When one Kr atom in glassy Si2N2O (at one cell's bottleneck, in a ring of 6 Si, 5 N and 1 O atoms, centred 1.81 Å from the nearest atom of the undisturbed glass, closest contact Kr to N 2.46 Å, at the transition state) is calculated with r2SCAN+rVV10 (remark: a learned potential made the glass), the Bader charge of Kr is -0.03 e, the largest displacement of an atom of the glass is 0.66 Å and the strain energy of the glass is 2.45 eV.
We ran rev-vdW-DF2 on substitutional Ti at the Nb site 3.3 Å below the Si-terminated NbSi2(10-12) surface and found that its height of Ti above the clean surface's top atoms is -3.29 Å, its displacement of Ti from the lattice site is 0.01 Å, its distance from Ti to the nearest Si is 2.58 Å, its Bader charge of Ti is 1.13 e and its largest displacement of a host atom is 0.06 Å.
We ran r2SCAN ΔSCF on an In atom (with a share of the trapped electrons; neighbours O at 2.09, 2.20, 2.20 and 2.33 Å; nearest metal In at 2.75 Å; 2.15 Å from the defect) at an O vacancy holding one H (charge -1; as H on metal; the missing O was bonded to 3 In; nearest metals In at 1.7 Å, In at 2.1 Å, In at 2.3 Å, Ga at 3.0 Å and Zn at 3.1 Å) in a-In–Ga–Zn–O with cation ratio In:Ga:Zn = 4:2:3 (remark: not checked against measurements; a learned potential made the glass; it may ionize in a larger cell; metals trap two of the electrons, and in HSE06 such forms are almost never as stable as charge +1; without the cell's charged background, about 0.2 eV higher per unit of positive charge) and found that its core-level In 3d binding-energy shift (relative to its element's mean in the defect-free film) is -0.39 eV.
We ran B2GP-PLYP-D3(BJ)//ωB97X-D3(BJ) on the gas-phase dissociative ionization e⁻ + H3PO3 → HOPHO2⁺ (rearranged) + H + 2 e⁻ (parent molecule: phosphonic acid) (remark: not checked against measurements) and found that its thermochemical threshold energy at 0 K is 11.92 eV.